| Formula | Space group | Theory | Remark | Result |
|---|---|---|---|---|
| In$_2$GeSe$_4$ | #12 | r2SCAN with spin–orbit coupling | The undoped crystal's own electrons and holes change the coefficient by 10 μV/K or more up to 10¹⁹ per cm³ at 600 K and up to 10²⁰ at 900 K, and the second set's often at heavier doping and lower temperature too. Those values, of which some even have their sign reversed, hang on the gap, and on giving electrons and holes the same relaxation time. r2SCAN usually makes a gap too narrow. HSE06 gives these bands a gap of 0.56 eV | n$_i$ at 300 K 6.1e+16 per cm³; n$_i$ at 600 K 3.5e+18 per cm³; n$_i$ at 900 K 1.9e+19 per cm³ |
| Sc$_3$AsTe$_3$ | #11 | r2SCAN with spin–orbit coupling | The undoped crystal's own electrons and holes change the coefficient by 10 μV/K or more up to 10²⁰ per cm³ at 300 K, up to 10²¹ at 600 K and up to 10²¹ at 900 K, and the second set's often at heavier doping and lower temperature too. Those values, of which some even have their sign reversed, hang on the overlap, and on giving electrons and holes the same relaxation time. r2SCAN can close a real gap | n$_i$ at 300 K 1.9e+20 per cm³; n$_i$ at 600 K 2.5e+20 per cm³; n$_i$ at 900 K 3.4e+20 per cm³ |
| YP$_7$ | #14 | r2SCAN with spin–orbit coupling | The undoped crystal's own electrons and holes change the coefficient by 10 μV/K or more up to 10¹⁸ per cm³ at 600 K and up to 10¹⁹ at 900 K, and the second set's often at heavier doping and lower temperature too. Those values, of which some even have their sign reversed, hang on the gap, and on giving electrons and holes the same relaxation time. r2SCAN usually makes a gap too narrow. HSE06 gives these bands a gap of 1.14 eV | n$_i$ at 600 K 1.3e+17 per cm³; n$_i$ at 900 K 2.8e+18 per cm³ |
| BaCa$_2$Bi$_2$ | #164 | HSE06 with spin–orbit coupling | - | n$_i$ at 600 K 8.6e+14 per cm³; n$_i$ at 900 K 9.2e+16 per cm³ |
| La$_2$Cu$_2$O$_2$SeS | #99 | r2SCAN with spin–orbit coupling | - | n$_i$ at 900 K 1.4e+15 per cm³ |
| rock salt SnS | - | HSE06 with spin–orbit coupling | - | n$_i$ at 300 K 1.3e+18 per cm³; n$_i$ at 600 K 1.2e+19 per cm³; n$_i$ at 900 K 3.1e+19 per cm³ |
| SrCuBi | #194 | r2SCAN with spin–orbit coupling | The undoped crystal's own electrons and holes change the coefficient by 10 μV/K or more up to 10¹⁹ per cm³ at 300 K, up to 10²⁰ at 600 K and up to 10²⁰ at 900 K, and the second set's often at heavier doping and lower temperature too. Those values, of which some even have their sign reversed, hang on the overlap, and on giving electrons and holes the same relaxation time. r2SCAN can close a real gap | n$_i$ at 300 K 2.8e+19 per cm³; n$_i$ at 600 K 5.7e+19 per cm³; n$_i$ at 900 K 9.7e+19 per cm³ |
| Ca$_2$PtO$_4$ | #65 | r2SCAN with spin–orbit coupling | - | n$_i$ at 900 K 1.5e+16 per cm³ |